V_Ag⁰ in Sr₂Au₃Ag (space group No. 8) (24 atoms/cell) was studied in HSE, where its density of states within about 0.4 eV of the Fermi level equals 0.281 states/eV per atom.
Within r²SCAN, the (110) facet of Sr₂PtH₆ (space group No. 64) (10.2 Å thick layer) is found to have a calculated band gap of 2.2 eV.
Within r2SCAN+SOC, the (110) facet of Ba₂MgBi₂ (space group No. 36) (14.4 Å thick layer) (remark: doubtful: it includes the strain energy of another functional's geometry) is found to have a surface energy of 0.7 J/m².
Within LDA, the (010) surface of PbSnS2 (space group C2/m) (8.2 Å film) is found to have an ionization potential of 4.9 eV.